Within PBEsol, the (010) facet of Sn₄GeS₃Te₂ (R3m, rhombohedral) (thickness t = 8.3 Å) is found to have a γ_surf of 0.25 J m⁻². The (001) facet of PtPdGeSi (P2₁/m, monoclinic) (thickness t = 18.2 Å) was studied in PBEsol, where its γ_surf equals 1.22 J m⁻². Within PBEsol, the (110) facet of rock salt cadmium monoxide (thickness t = 6.7 Å) is found to have a γ_surf of 1.33 J m⁻². Experiment gives CdO (Fm-3m) a mean surface energy of 0.5 J/m² (rough surface enthalpy from heat of dissolution of powder, heat of solution calorimetry). The (100) facet of SrCu₂O₃ (Cmmm, orthorhombic) (thickness t = 5.9 Å) was studied in MACE-MPA-0 (machine-learned potential), where its γ_surf equals 0.78 J m⁻². The (110) facet of Ru₂CoSn (Fm3̄m, cubic) (thickness t = 4.3 Å) was studied in PBE (remark: doubtful: it includes the strain energy of another functional's geometry), where its γ_surf equals 1.38 J m⁻². The (100) facet of Mn₂FeGe (Ama2, orthorhombic) (thickness t = 6.2 Å) was studied in PBEsol (remark: doubtful), where its γ_surf equals 2.06 J m⁻². Within PET-OMat-S (machine-learned potential), the (010) facet of Nb₅VN₃ (Cm, monoclinic) (thickness t = 4.6 Å) is found to have a γ_surf of 2.36 J m⁻². The (11-20) surface of RuCoNi (P3m1) (5.1 Å film) was studied in vdW-DF-cx (remark: doubtful: it includes the strain energy of another functional's geometry), where its γ_surf equals 3.24 J m⁻². The (100) facet of MoPt (Pmma, orthorhombic) (thickness t = 11.3 Å) was studied in PBE, where its γ_surf equals 2.27 J m⁻². The (100) facet of NbMoAs₄ (C2/m, monoclinic) (thickness t = 8.4 Å) was studied in PET-OMat-S (machine-learned potential), where its γ_surf equals 0.20 J m⁻². Within MACE-MPA-0 (machine-learned potential), the (112̄0) facet of 2H-silver cobaltite (P6₃/mmc, hexagonal) (thickness t = 5.8 Å) is found to have a γ_surf of 0.91 J m⁻². Within PET-OMat-S+D3(BJ) (machine-learned potential), the (112̄0) facet of Al₃As₂Sb (P3m1, trigonal) (thickness t = 8.3 Å) is found to have a γ_surf of 0.81 J m⁻². Within PET-OMAD-S (machine-learned potential), the (112̄0) facet of CdZnSe₂ (P3m1, trigonal) (thickness t = 4.2 Å) is found to have a γ_surf of 0.27 J m⁻². The (112̄0) facet of InAl₄Sb₅ (R3m, rhombohedral) (thickness t = 4.5 Å) was studied in PBE, where its γ_surf equals 0.40 J m⁻². Within PBE, the (112̄0) facet of Ga₅P₄As (R3m, rhombohedral) (thickness t = 5.9 Å) is found to have a γ_surf of 0.74 J m⁻². The (010) facet of MgZnO₂ (Pmmn, orthorhombic) (thickness t = 6.4 Å) was studied in PBEsol, where its γ_surf equals 0.88 J m⁻². Within PBEsol, the (112̄0) facet of GaTaC₂ (R3m, rhombohedral) (thickness t = 6.9 Å) (remark: doubtful: it includes the strain energy of another functional's geometry) is found to have a γ_surf of 2.09 J m⁻². Within r2SCAN, the (100) facet of Ni₂GeSi (P2₁, monoclinic) (thickness t = 18.2 Å) is found to have a γ_surf of 0.56 J m⁻². Within PET-OMat-S (machine-learned potential), the (010) facet of TaNbC₂ (R3̄m, rhombohedral) (thickness t = 9.4 Å) is found to have a γ_surf of 2.82 J m⁻². Within PBEsol, the (110) facet of TiTaSi₄ (C2/m, monoclinic) (thickness t = 3.4 Å) is found to have a γ_surf of 2.22 J m⁻². The (101̄0) facet of Fe2P-type Pt₂Ge (thickness t = 5.9 Å) was studied in MACE-MPA-0 (machine-learned potential), where its γ_surf equals 1.28 J m⁻². Within SCAN, the (11-20) surface of GaAl4P5 (R3m) (3.9 Å film) (remark: doubtful: it includes the strain energy of another functional's geometry) is found to have a γ_surf of 0.82 J m⁻². Within PBEsol, the (112̄0) facet of InAlPSb (R3m, rhombohedral) (thickness t = 6.3 Å) is found to have a γ_surf of 0.49 J m⁻². The (100) facet of C54 titanium disilicide (Fddd, orthorhombic) (thickness t = 8.4 Å) was studied in PET-OMat-S (machine-learned potential), where its γ_surf equals 2.00 J m⁻².